Computed values

compound	case	functional	remark	log10 of the net rate per site in s⁻¹, ignoring competing reactions (150 °C)	log10 of the net rate per site in s⁻¹, ignoring competing reactions (250 °C)	log10 of the net rate per site in s⁻¹, ignoring competing reactions (350 °C)
a-Al2O3 with a surface OH coverage of 7.2 per nm²	reaction [C6H4N3]* + Mo(CO)6 → [C6H4N3]Mo(CO)5* + CO at a full inhibitor layer of benzotriazole (bound by benzotriazole + OH* → C6H4N3* + H2O; 3.6 per nm²), less one molecule per cell,, A = 1.11 nm², P = 10 Pa	transition-state theory on r2SCAN+rVV10	not checked against measurements; an unconfirmed saddle; one patch of a glass that a learned potential made; the slab has a lower form; with estimated vibrations	-9.2	-7.5	-6.3